DFT results

r2SCAN+rVV10 gives Li4CdIn3 [Im-3m] a density of 5.47 g/cm³, an energy above competing phases of 44 meV/atom, a cohesive energy of 2.28 eV/atom and a states at Fermi level of 0.26 per eV per atom. r2SCAN+rVV10 gives Rb2MgSnTe4 [I-42m] a density of 4.79 g/cm³, an energy above competing phases of -31 meV/atom and a cohesive energy of 3.05 eV/atom. r2SCAN gives MnH6C2P2O6 [P-1] a density of 2.48 g/cm³, an energy above competing phases of 37 meV/atom and a cohesive energy of 4.61 eV/atom. r2SCAN+rVV10 predicts that AuSbSe [Pca21] has a density of 8.46 g/cm³, an energy above competing phases of 31 meV/atom and a cohesive energy of 3.24 eV/atom. HSE06 gives Sc3AsTe3 [P21/m] a density of 5.22 g/cm³ and an energy above competing phases of 54 meV/atom. r2SCAN+rVV10 gives rocksalt LaP [Fm-3m] a density of 5.09 g/cm³, an energy above competing phases of -237 meV/atom, a cohesive energy of 5.71 eV/atom and a states at Fermi level of 0.02 per eV per atom. In experiments on LaP (Fm-3m), the density is 5.22 g/cm³ and the cohesive energy is 1050 kJ/mol (heats of formation). r2SCAN gives Y4IrIn [F-43m] a density of 6.87 g/cm³ and a cohesive energy of 4.99 eV/atom. r2SCAN gives L12 YAl3 [Pm-3m] a density of 3.69 g/cm³, an energy above competing phases of 29 meV/atom, a cohesive energy of 4.16 eV/atom and a states at Fermi level of 0.27 per eV per atom. As measured, YAl3 (phase not stated) has a density of 3.613 g/cm³ (X-ray density). r2SCAN gives CsErZnTe3 [Cmcm] a density of 5.70 g/cm³ and an energy above competing phases of -27 meV/atom. In the lab, it shows a density of 5.916 g/cm³ (orthorhombic, 153 K, calculated from X-ray cell). r2SCAN+rVV10 gives In4SbAs3 [P-43m] a density of 5.63 g/cm³, an energy above competing phases of 18 meV/atom and a cohesive energy of 3.12 eV/atom. r2SCAN+rVV10 gives Li2Pt2Sn [P-3m1] a density of 9.63 g/cm³, an energy above competing phases of 188 meV/atom, a cohesive energy of 4.26 eV/atom and a states at Fermi level of 0.36 per eV per atom. r2SCAN gives TaW3 [Immm] a density of 18.62 g/cm³, an energy above competing phases of 5 meV/atom, a cohesive energy of 8.06 eV/atom and a states at Fermi level of 0.34 per eV per atom. r2SCAN gives TaMn2Pd9 [P4/mmm] a density of 11.52 g/cm³, an energy above competing phases of 16 meV/atom, a cohesive energy of 4.71 eV/atom and a states at Fermi level of 0.51 per eV per atom. r2SCAN gives BaY2NiO5 [Immm] a density of 6.15 g/cm³, an energy above competing phases of 12 meV/atom and a cohesive energy of 6.29 eV/atom. r2SCAN gives Sc5Ru [C2/m] a density of 4.06 g/cm³, an energy above competing phases of 33 meV/atom, a cohesive energy of 4.63 eV/atom and a states at Fermi level of 0.77 per eV per atom. r2SCAN+rVV10 predicts that Ag2HgSnTe2S2 [C2] has a density of 6.25 g/cm³, an energy above competing phases of 69 meV/atom and a cohesive energy of 2.91 eV/atom. r2SCAN+rVV10 predicts that CdSnO3 [Pnma] has a density of 7.72 g/cm³, an energy above competing phases of 3 meV/atom and a cohesive energy of 4.38 eV/atom. In experiments on it, the density is 7.615 g/cm³ (perovskite type, X-ray cell volume). r2SCAN gives GeSi3 [I-42d] a density of 3.14 g/cm³, an energy above competing phases of 6 meV/atom and a cohesive energy of 4.46 eV/atom. r2SCAN+U gives MgCoO2 [P4/mmm] a density of 5.05 g/cm³ and an energy above competing phases of -3 meV/atom. r2SCAN predicts that Ag2HgGeS4 [Pna21] has a density of 5.53 g/cm³, an energy above competing phases of -9 meV/atom and a cohesive energy of 3.04 eV/atom. In experiments on Ag2HgGeS4 (orthorhombic), the density is 5.629 g/cm³ (X-ray density). r2SCAN gives Sc5Si2Bi2 [Cmce] a density of 5.79 g/cm³, an energy above competing phases of -15 meV/atom, a cohesive energy of 4.63 eV/atom and a states at Fermi level of 0.57 per eV per atom. PBEsol gives Ti2GeN [P63/mmc] a density of 6.07 g/cm³, an energy above competing phases of -10 meV/atom and a states at Fermi level of 0.50 per eV per atom. r2SCAN+rVV10 gives MgZnSeS [P3m1] a density of 3.69 g/cm³, an energy above competing phases of 39 meV/atom and a cohesive energy of 3.54 eV/atom. r2SCAN+rVV10 gives HgGaSbTe [Pmn21] a density of 6.91 g/cm³, an energy above competing phases of 15 meV/atom, a cohesive energy of 2.46 eV/atom and a states at Fermi level of 0.00 per eV per atom.